Simulation summary

## fluorinated (001)-oriented m-HfO2 slab with 7.6 bridge-bonded F atoms per nm², C atom (bonded to H, 2 C and Ru, and to Hf of the surface) of intact adsorbed Ru(EtCp)2, adsorbed at a surface density of 0.95 × 10¹⁴ per cm²
PBEsol ΔSCF on r2SCAN+rVV10 geometries results
remark: not checked against measurements; one of several forms of this termination; the surface is metastable, as it has a lower form
core-level C 1s binding-energy shift (relative to C bonded to H, 2 C and Ru in gaseous Ru(EtCp)2, 1.43, 1.43 and 2.18 Å from its heavy neighbours): -0.16 eV

## (101)-oriented α-cristobalite SiO2 with a single-silanol surface concentration of 4.9 × 10¹⁴ cm⁻², C atom (in C12H21O5Ti; bonded to 3 H and C; C-C 1.49 Å) of the adsorbed product of the step O-Ti(C5Me5)(OMe)2* + O3 → O-Ti(OMe)2(C5Me5O3)* (earlier: Ti(C5Me5)(OMe)3 binds at O-H and loses OMe as MeOH), adsorbed at a surface density of 0.61 × 10¹⁴ per cm²
HSE06 ΔSCF on r2SCAN+rVV10 geometries results
remark: not checked against measurements; the product may have lower forms
core-level C 1s binding-energy shift (relative to C bonded to 3 H and C in gaseous Ti(C5Me5)(OMe)3): 0.81 eV

## hydroxylated (0001) surface of α-Al2O3 with a bridging OH density of 15.3 nm⁻², C atom (bonded to 3 H and C; one of 4 alike) of intact adsorbed Ti(OEt)4, adsorbed at a surface density of 0.73 × 10¹⁴ per cm²
PBEsol ΔSCF on r2SCAN+rVV10 geometries results
remark: not checked against measurements
core-level C 1s binding-energy shift (relative to C bonded to 3 H and C in gaseous Ti(OEt)4): -0.79 eV

## bare Ru(0001) slab, C atom (bonded to 3 H and Hf, and to 2 Ru of the surface) of intact adsorbed HfCp2Me2, adsorbed at a surface density of 0.99 × 10¹⁴ per cm²
RPBE ΔSCF on r2SCAN+rVV10 geometries results
remark: not checked against measurements; partly dissociated, with a bond stretched by over 18%
core-level C 1s binding-energy shift (relative to C bonded to 3 H and Hf in gaseous HfCp2Me2, after adding the adsorbate-free surface's work function): 1.17 eV

## bare monoclinic ZrO2(-111), C atom (bonded to 3 H and C; one of 2 alike) of intact adsorbed acetylacetone (enol), coverage 0.75 per nm²
HSE06 ΔSCF on r2SCAN+rVV10 geometries results
remark: not checked against measurements; at best metastable, as a reacted form is lower
ΔBE(C 1s) relative to the C bonded to 3 H and C in gaseous acacH, average of 2 such atoms: -1.24 eV

## bare β-Si3N4(0001), C atom (bonded to 3 H and N; C-N 1.49 Å; one of 6 alike) of intact adsorbed Ti(NMe2)4, coverage 0.67 per nm²
r2SCAN ΔSCF on r2SCAN+rVV10 geometries results
remark: not checked against measurements; the surface is metastable, as it has a lower form; at best metastable, as a reacted form is lower
core-level C 1s binding-energy shift relative to C bonded to 3 H and N in gaseous Ti(NMe2)4, a mean over 8 such atoms: 0.51 eV
initial-state part of the C 1s shift (relative to C bonded to 3 H and N in gaseous Ti(NMe2)4, a mean over 8 such atoms): 1.82 eV
final-state (screening) part of the C 1s shift (relative to C bonded to 3 H and N in gaseous Ti(NMe2)4, a mean over 8 such atoms): -1.31 eV